{"compound": "ordered AgIn0.5Al0.5Te2", "space_group": "I-4", "method": "HSE06 with spin-orbit coupling", "E_inv (HSE06, negative for inverted bands) [eV]": 1.18, "HSE06+SOC band gap [eV]": 1.18, "HSE06 topological band gap [eV]": 0.00}